Formula, System, Method, Remark, Shortest nonbonded distance from adsorbate C to surface Hf [Å], Largest change in C-C bond length on adsorption [Å], Largest change in Ru-C bond length on adsorption [Å]
"Ru(EtCp)2 adsorbed on fluorinated monoclinic HfO2(-111), with 18.3 F per nm²", "coverage 0.76 × 10¹⁴ cm⁻², molecular state", r²SCAN+rVV10, "the surface is metastable, as it has a lower form; a bond of the surface opens", 3.52, 0.013, -0.013